PBEsol gives Au₂AgSn₆ in C2/m a theoretical energy gap of 0.00 eV.